DFT results

Calculations on Li5Fe2O7 in P-1, triclinic with r2SCAN+U yield a highest magnetic moment on any atom of 3.27 μ_B, a J_s of 0.00 T and a magnetic energy difference ΔE = E_other − E_FM (lowest-energy other order) of -25 meV per magnetic atom. Calculations on Cu(BF4)F2 in C2/m, monoclinic with r²SCAN yield a highest magnetic moment on any atom of 1.14 μ_B, a J_s of 0.00 T and a magnetic energy difference ΔE = E_other − E_FM (lowest-energy other order) of -153 meV per magnetic atom.